According to r2SCAN meta-GGA, an O atom (neighbours Ga at 1.95 Å (which has 3 O), Zn at 1.97 Å (4 O), Zn at 1.99 Å (4 O), Zn at 2.03 Å (3 O); 2.3 Å from the defect) at an O vacancy with one H 2.1 Å away (charge 0; as H on metal; the missing O was bonded to 1 Ga and 3 Zn; the metals nearest to the vacant site are Ga at 1.7 Å, Zn at 2.1 Å, Zn at 2.4 Å, Zn at 2.4 Å and Zn at 3.3 Å) in a-GaZnO (Ga:Zn = 1:2) (remark: not checked against measurements; a learned potential made the glass; it may ionize in a larger cell; this form is never the stable one in HSE06) has a ¹⁷O Fermi contact term of -99.0 MHz, a principal ¹⁷O HFCC (smallest in magnitude) of -90.0 MHz, an intermediate-magnitude principal component of the oxygen-17 hyperfine interaction of -90.0 MHz and a largest-magnitude principal value of the ¹⁷O hyperfine tensor of -118 MHz. According to HSE06 on r²SCAN geometries, an O atom (neighbours Ga at 1.89 Å (which has 4 O), Zn at 1.93 Å (4 O), In at 2.02 Å (4 O); 3.0 Å from the defect) at an O vacancy with one H 4.1 Å away (charge 0; as H on metal; the missing O was bonded to 2 In, 1 Ga and 1 Zn; the metals nearest to the vacant site are In at 1.9 Å, In at 2.1 Å, Zn at 2.2 Å, Ga at 3.3 Å and Ga at 3.4 Å) in amorphous InGaZnO4 (remark: not checked against measurements; a learned potential made the glass; it may ionize in a larger cell; this form is never the stable one in HSE06) has a ¹⁷O Fermi contact term of -37.9 MHz, a principal ¹⁷O HFCC (smallest in magnitude) of -27.2 MHz, an intermediate-magnitude principal component of the oxygen-17 hyperfine interaction of -27.6 MHz and a largest-magnitude principal value of the ¹⁷O hyperfine tensor of -58.9 MHz. According to r2SCAN meta-GGA, an O atom (neighbours In at 2.13 Å (which has 6 O), In at 2.17 Å (5 O), In at 2.19 Å (5 O), In at 2.27 Å (6 O); 3.29 Å from the defect) at an O vacancy with one H 3.2 Å away (charge 0; as H on metal; the missing O was bonded to 4 In; the metals nearest to the vacant site are In at 1.9 Å, In at 2.0 Å, In at 2.4 Å, In at 3.8 Å and In at 3.8 Å) in a-InGaO (In:Ga = 3:1) (remark: not checked against measurements; a learned potential made the glass; it may ionize in a larger cell; this form is never the stable one in HSE06) has a ¹⁷O Fermi contact term of -48.3 MHz, a principal ¹⁷O HFCC (smallest in magnitude) of -41.6 MHz, an intermediate-magnitude principal component of the oxygen-17 hyperfine interaction of -41.8 MHz and a largest-magnitude principal value of the ¹⁷O hyperfine tensor of -61.5 MHz. According to r2SCAN meta-GGA, an O atom (neighbours Ga at 1.91 Å (which has 4 O), In at 2.05 Å (4 O), In at 2.19 Å (5 O); 3.4 Å from the defect) at an O vacancy with one H 3.4 Å away (charge 0; as H on metal; the missing O was bonded to 3 In and 1 Ga; the metals nearest to the vacant site are In at 1.6 Å, Ga at 2.2 Å, In at 2.3 Å, In at 3.3 Å and Ga at 3.6 Å) in a-InGaO (In:Ga = 1:1) (remark: not checked against measurements; a learned potential made the glass; this form is never the stable one in HSE06) has a ¹⁷O Fermi contact term of -37.1 MHz, a principal ¹⁷O HFCC (smallest in magnitude) of -25.3 MHz, an intermediate-magnitude principal component of the oxygen-17 hyperfine interaction of -25.6 MHz and a largest-magnitude principal value of the ¹⁷O hyperfine tensor of -60.6 MHz. According to HSE06 on r²SCAN geometries, an O atom (neighbours In at 2.08 Å (which has 4 O), Ga at 2.10 Å (4 O), Ga at 2.15 Å (5 O), In at 2.24 Å (6 O); 2.33 Å from the defect) at an O vacancy with one H 3.6 Å away (charge 0; as H on metal; the missing O was bonded to 1 In, 1 Ga and 1 Zn; the metals nearest to the vacant site are In at 1.9 Å, In at 2.0 Å, In at 2.1 Å, In at 3.3 Å and In at 3.8 Å) in amorphous In-Ga-Zn-O (In:Ga:Zn = 2:1:2) (remark: not checked against measurements; a learned potential made the glass; this form is never the stable one in HSE06) has a ¹⁷O Fermi contact term of -28.7 MHz, a principal ¹⁷O HFCC (smallest in magnitude) of -15.8 MHz, an intermediate-magnitude principal component of the oxygen-17 hyperfine interaction of -16.0 MHz and a largest-magnitude principal value of the ¹⁷O hyperfine tensor of -54.3 MHz. According to r2SCAN meta-GGA, an O atom (neighbours Zn at 1.92 Å (which has 3 O), In at 2.14 Å (6 O), In at 2.16 Å (4 O), Zn at 2.16 Å (4 O); 2.55 Å from the defect) at an O vacancy with one H 2.6 Å away (charge 0; as H on metal; the missing O was bonded to 3 In and 1 Zn; the metals nearest to the vacant site are In at 1.8 Å, Zn at 1.9 Å, In at 2.2 Å, In at 2.7 Å and In at 3.4 Å) in a-InZnO (In:Zn = 2:1) (remark: not checked against measurements; a learned potential made the glass; the structure isn't a minimum in HSE06; it may ionize in a larger cell; this form is never the stable one in HSE06) has a ¹⁷O Fermi contact term of -36.2 MHz, a principal ¹⁷O HFCC (smallest in magnitude) of -27.1 MHz, an intermediate-magnitude principal component of the oxygen-17 hyperfine interaction of -27.6 MHz and a largest-magnitude principal value of the ¹⁷O hyperfine tensor of -53.9 MHz. According to HSE06 on r²SCAN geometries, an O atom (neighbours Ga at 1.89 Å (which has 3 O), Ga at 1.98 Å (5 O), Zn at 2.04 Å (4 O), Zn at 2.24 Å (5 O); 3.48 Å from the defect) at an O vacancy holding one H (charge 0; as H on metal; the missing O was bonded to 2 In, 1 Ga and 1 Zn; nearest metals In at 2.0 Å, Zn at 2.2 Å, Ga at 2.4 Å, In at 2.9 Å and Ga at 3.5 Å) in amorphous In-Ga-Zn-O (In:Ga:Zn = 2:3:1) (remark: not checked against measurements; a learned potential made the glass; it may ionize in a larger cell; this form is never the stable one in HSE06) has a ¹⁷O Fermi contact term of -64.0 MHz, a principal ¹⁷O HFCC (smallest in magnitude) of -43.0 MHz, an intermediate-magnitude principal component of the oxygen-17 hyperfine interaction of -44.0 MHz and a largest-magnitude principal value of the ¹⁷O hyperfine tensor of -104 MHz. According to LAK on r²SCAN geometries, an O atom (neighbours Ga at 1.85 Å (which has 4 O), Ga at 2.13 Å (5 O), In at 2.22 Å (4 O), In at 2.61 Å (4 O); 2.95 Å from the defect) at an O vacancy with one H 2.4 Å away (charge 0; as H on metal; the missing O was bonded to 2 In, 1 Ga and 1 Zn; the metals nearest to the vacant site are In at 2.0 Å, In at 2.1 Å, Ga at 2.2 Å, Zn at 2.5 Å and Zn at 3.6 Å) in amorphous In-Ga-Zn-O (In:Ga:Zn = 1:3:2) (remark: not checked against measurements; a learned potential made the glass; this form is never the stable one in HSE06) has a ¹⁷O Fermi contact term of -135 MHz, a principal ¹⁷O HFCC (smallest in magnitude) of -123 MHz, an intermediate-magnitude principal component of the oxygen-17 hyperfine interaction of -124 MHz and a largest-magnitude principal value of the ¹⁷O hyperfine tensor of -159 MHz.